Calculated properties

harmonic transition-state theory on r2SCAN+rVV10//rev-vdW-DF2 gives the surface reaction SiHN(CH2CH(CH3)(O))(CH3)2(ads) → SiN(CH2CH(CH3)(O))(CH3)2(ads) + H(ads) on Ni(111) (remark: the same calculation in rev-vdW-DF2 missed its lab check on barriers) a log10(kf/s⁻¹) at 200 °C of 10.9, a log10(kf/s⁻¹) at 300 °C of 11.3, a log10(kf/s⁻¹) at 400 °C of 11.6 and a log10(k_rev/s⁻¹) at 300 °C, per site at unit coverages of 9.0.
harmonic transition-state theory on r2SCAN+rVV10//rev-vdW-DF2 gives the reaction HCl* → Cl* + H* on Al-terminated Ni2Al3(10-11) (remark: the same calculation in rev-vdW-DF2 missed its lab check on barriers) a log10(kf/s⁻¹) at 200 °C of 12.3, a log10(kf/s⁻¹) at 300 °C of 12.2, a log10(kf/s⁻¹) at 400 °C of 12.2, a log10(k_rev/s⁻¹) at 300 °C, per site at unit coverages of -7.4 and a reactive sticking coefficient at 300 °C (log10) of -0.1.
harmonic transition-state theory on rev-vdW-DF2 predicts that the TiSi2(111) surface reaction SiH2I2* → SiHI2* + H* (C54 structure, Si-terminated slab, 15.4 at./nm² of preadsorbed F) (cell cross-section 1.36 nm^2) (remark: this method missed its lab check on clean surfaces' barriers; the surface itself rearranges; the layer rearranges into a lower form than its reference; the layer has a lower arrangement that the search missed; counts from the reactant's rearranged layer; the top may be too high, as its layer is in a higher form than the reactant's; may include a further rebuilding of the surface) has a log10(kf/s⁻¹) at 200 °C of 0.7, a log10(kf/s⁻¹) at 300 °C of 2.8 and a log10(kf/s⁻¹) at 400 °C of 4.4.
harmonic transition-state theory on optB88-vdW//rev-vdW-DF2 predicts that the reaction Ru(cymene)(chd)* → Ru(cyclo[CH2CHCHCHCHCH])(cymene)* + H* on Ru(0001) precovered with 7.5 O per nm² (1.59 nm² cell, chd: 1,3-cyclohexadiene, cymene: p-cymene) (remark: the same calculation in rev-vdW-DF2 missed its lab check on clean surfaces' barriers; includes a transfer of charge that depends on the cell, and is probably overstated; may be too fast, as any rise to the separated fragments isn't counted) has a log10(kf/s⁻¹) at 200 °C of 7.3, a log10(kf/s⁻¹) at 300 °C of 8.2 and a log10(kf/s⁻¹) at 400 °C of 8.9.
harmonic transition-state theory on rev-vdW-DF2 gives the surface reaction NH3* + Br* ⟶ NH2* + HBr* on the W(110) slab (remark: this method missed its lab check on barriers; a lower path, on which other bonds change too, may exist) a base-10 logarithm of the per-site forward rate constant in s⁻¹ at 200 °C and unit coverages of -5.5, a base-10 logarithm of the per-site forward rate constant in s⁻¹ at 300 °C and unit coverages of -2.4, a base-10 logarithm of the per-site forward rate constant in s⁻¹ at 400 °C and unit coverages of -0.2 and a log10(k_rev/s⁻¹) at 300 °C, per site at unit coverages of 10.5.
harmonic transition-state theory on r2SCAN+rVV10//rev-vdW-DF2 gives the reaction Rh(acac)(cod)* → Rh(acac)* + cod* on Rh(111) precovered with 10.2 H per nm² (1.57 nm² cell, acac: acetylacetonate, cod: 1,5-cyclooctadiene) (remark: the same calculation in rev-vdW-DF2 missed its lab check on clean surfaces' barriers; only an estimate, as no saddle converged; the slab's lower magnetic state isn't used; may be too fast, as any rise to the separated fragments isn't counted) a log10(kf/s⁻¹) at 200 °C of -6.6, a log10(kf/s⁻¹) at 300 °C of -2.6, a log10(kf/s⁻¹) at 400 °C of 0.2 and a log10 γ (reaction probability per gas-phase collision with the surface, no blocking by the layer, 300 °C) of 0.0.
harmonic transition-state theory on RPBE//rev-vdW-DF2 gives the cleavage of adsorbed Si3H8 to adsorbed SiH3SiHSiH3 plus adsorbed H on Ru/Si-terminated CsCl-type RuSi(110) precovered to 2.1 tmm per nm² (0.97 nm² cell, tmm: trimethylenemethane) (remark: an adsorbate has partly split; it may split as it lands; the barrier may be far too high, as the path may not begin at the reactant's lowest pose) a log10(kf/s⁻¹) at 200 °C of 5.5, a log10(kf/s⁻¹) at 300 °C of 7.2 and a log10(kf/s⁻¹) at 400 °C of 8.4.
harmonic transition-state theory on RPBE//rev-vdW-DF2 gives the surface reaction CH3NC_ads → CH2NC_ads + H_ads on RuAl(110), Al/Ru termination a log10(kf/s⁻¹) at 200 °C of 1.4, a log10(kf/s⁻¹) at 300 °C of 3.2, a log10(kf/s⁻¹) at 400 °C of 4.5 and a log10(k_rev/s⁻¹) at 300 °C, per site at unit coverages of 4.7.